Calculations on a Zn atom (bonded to 4 O at 1.95 to 2.05 Å) in InGaZnO4 (amorphous, quench rate = 270 K/ps) (defect-free, quenched sample 5) with DFT (r2SCAN) (remark: such values missed their lab check; a learned potential made the glass) yield a ⁶⁷Zn NMR quadrupolar coupling parameter C_Q of 20.8 MHz and an EFG asymmetry parameter η of 0.65.
With r²SCAN+rVV10, we obtain for a 4-atom Cu cluster on W(110), with half a layer of O in threefold hollows (2×1) (lowest flat-lying form) a minimum Cu-Cu interatomic distance in the cluster of 2.26 Å, a d_min to surface O of 1.95 Å, a net Bader charge of the cluster of 0.27 e, a sum of the Hirshfeld spin moments of the cluster atoms of 0.0 Bohr magnetons and a cluster/support interaction energy with the isolated cluster kept at its adsorbed geometry (positive for attraction) of 7.52 eV.
With harmonic transition-state theory on RPBE//rev-vdW-DF2, we obtain for the reaction PO* → O* + P* on Al/Sc-terminated Al3Sc(111) (remark: the saddle has no imaginary mode on a rigid slab) a log10 of the rate constant of the forward reaction in s⁻¹ at 200 °C of 9.7, a log10 of the rate constant of the forward reaction in s⁻¹ at 300 °C of 10.3, a log10 of the rate constant of the forward reaction in s⁻¹ at 400 °C of 10.8 and a log₁₀(k_−1/s⁻¹), reverse step, per site with θ = 1 for each reacting adsorbate, T = 300 °C of -6.8.
With transition-state theory on r²SCAN+rVV10, we obtain for the reaction [C4H7O]* + Ru(tmm)(CO)3 → [C4H7O]Ru(tmm)(CO)2* + CO (Ru(tmm)(CO)3 = tricarbonyl(trimethylenemethane)ruthenium) at a full inhibitor layer of butanal (bound by butanal → C4H7O* + ½ H2; 5.6 per nm²), less one molecule per cell, on pristine TiN(100) (1.78 nm² cell, gas at 10 Pa) (remark: not checked against measurements; from a constrained structure, not a true saddle; with estimated vibrations) a log₁₀ of the net reaction rate per surface site (s⁻¹) at 150 °C, side reactions ignored of -23.4, a log₁₀ of the net reaction rate per surface site (s⁻¹) at 250 °C, side reactions ignored of -19.4 and a log₁₀ of the net reaction rate per surface site (s⁻¹) at 350 °C, side reactions ignored of -16.6.